Calculated properties

We ran vdW-DF3-opt2 on Nb4CH3S8 in R3m and found that its net magnetic moment is 0.00 μB/atom. When Ge1 O2 S1 Th2 in No. 129 is calculated with DFT-r2SCAN, the net magnetic moment is 0.00 μB/atom. We ran r²SCAN+rVV10 on B4 La1 Re1 in No. 55 and found that its net magnetic moment is 0.00 μB/atom. When AuScS2 in R-3m is calculated with r²SCAN+rVV10, the net magnetic moment is 0.00 μB/atom. When Au2 In1 O4 Sc1 in No. 164 is calculated with DFT-HSE06, the net magnetic moment is 0.00 μB/atom. We ran DFT-r2SCAN on Co31Pt9Cu6Ge2 in P3m1 (remark: the magnetic order is undecided) and found that its net magnetic moment is 1.28 μB/atom. We ran r²SCAN+rVV10 on O12 Ti1 Zr5 in No. 7 and found that its net magnetic moment is 0.00 μB/atom. When Ba1 Cu2 S3 Se1 Sn1 in No. 40 is calculated with DFT-r2SCAN, the net magnetic moment is 0.00 μB/atom. When Co1 Fe1 Si2 in No. 4 is calculated with DFT-r2SCAN, the net magnetic moment is 0.26 μB/atom. When CsLiAl4Sb2Te4 in Imm2 is calculated with optB86b-vdW, the net magnetic moment is 0.00 μB/atom. We ran DFT-r2SCAN on Cu3Zn2Al3 in R-3m and found that its net magnetic moment is 0.00 μB/atom. We ran DFT-r2SCAN on Hg2 Ti1 V3 W6 in No. 129 and found that its net magnetic moment is 0.00 μB/atom. When MgTi6N8 in Fm-3m is calculated with DFT-r2SCAN, the net magnetic moment is 0.00 μB/atom. When CsCrGeSeS3 in R-3 is calculated with DFT-r2SCAN, the net magnetic moment is 0.00 μB/atom. We ran DFT-r2SCAN on Nd2 O5 Sr2 in No. 63 (remark: 4f moments left out) and found that its net magnetic moment is 0.00 μB/atom. We ran DFT-PBEsol on Ag6 Al2 Zr1 in No. 139 and found that its net magnetic moment is 0.00 μB/atom. When SiSe<sub>2</sub> (silicon diselenide) in No. 72 is calculated with DFT-r2SCAN, the net magnetic moment is 0.00 μB/atom. We ran r²SCAN+rVV10 on Al2 C1 Mg1 S2 in No. 164 and found that its net magnetic moment is 0.00 μB/atom. When Cu2 Mg1 Se3 Si1 Te1 in No. 8 is calculated with r²SCAN+rVV10, the net magnetic moment is 0.00 μB/atom. We ran DFT-r2SCAN on TaCo in Pnma and found that its net magnetic moment is 0.00 μB/atom. When Bi1 Sn2 Te4 in No. 166 is calculated with r²SCAN+rVV10, the net magnetic moment is 0.00 μB/atom. When Na4 Se3 Te1 Ti1 in No. 62 is calculated with r²SCAN+rVV10, the net magnetic moment is 0.00 μB/atom. We ran DFT-r2SCAN on Ba10 O13 Ru2 in No. 65 and found that its net magnetic moment is 0.00 μB/atom. When Be2 C1 N4 Si1 in No. 82 is calculated with DFT-HSE06, the net magnetic moment is 0.00 μB/atom.